First-principles data

corundum (Al$_{2}$O$_{3}$), substitutional chlorine impurity at the oxygen site adjacent to a substitutional chlorine impurity at the oxygen site, charge +1, spin 1/2, about C1 symmetry, nucleus: Cl with 3 Al at 2.13 to 2.31 Å, part of the defect, 2.79 Å from the atom with the most spin by hybrid DFT (HSE06) (remark: this charge is never the stable one; the isotropic part lacks core polarization; in a test radical the isotropic part was over 25% off the all-electron value) => chlorine-35 hyperfine interaction principal value closest to zero 1.87 MHz, ³⁵Cl principal hyperfine coupling constant of intermediate magnitude 1.93 MHz, chlorine-35 hyperfine interaction principal value of greatest magnitude 2.36 MHz